Simulation summary

formula; space group; system; method; remark; result
K2CdN12; C2/m; neutral K vacancy, 45-atom cell, from the pure elements; r2SCAN; doubtful: it includes the strain energy of another functional's geometry; defect formation enthalpy ΔH_f 4.52 eV
BaAg2Zn2; Fmmm; -; r2SCAN; -; density of states within about 0.4 eV of the Fermi energy 0.466 states/eV per atom